First-principles data

Formula; Case; Functional; Remark; ⁷¹Ga C_Q [MHz]
amorphous 1:4:1 indium-gallium-zinc oxide; "Ga atom (bonded to 4 O; 2.91 Å from the defect) at interstitial H (charge -1; as H on metal; nearest metals Zn at 1.6 Å, Ga at 1.8 Å, Ga at 2.4 Å, Ga at 2.8 Å and Ga at 2.9 Å)"; HSE06 on r²SCAN geometries; "such values missed their lab check; a learned potential made the glass; usually not the lowest form at this charge; includes a lasting rearrangement of the glass"; -13.8
indium gallium oxide (amorphous, 1 In per 2 Ga); "Ga atom (bonded to 4 O; 3.52 Å from the defect) at interstitial H (charge -1; as a hydroxyl; nearest metals Ga at 2.5 Å, In at 2.7 Å, Ga at 3.1 Å, In at 3.2 Å and Ga at 3.2 Å)"; LAK on r²SCAN geometries; "such values missed their lab check; a learned potential made the glass; the structure isn't a minimum in HSE06; metals trap two of the electrons, and in HSE06 such forms are almost never as stable as charge +1; includes a lasting rearrangement of the glass"; 21.3